crystal; space group; theory; band gap by r2SCANh [eV]; excess of the least direct gap over the band gap by r2SCANh [eV]
Co3O4; Fd-3m; r2SCANh; 2.64; 0.06
MgNi3Fe5Cr3O16; R3m; r2SCANh; 1.86; 0.00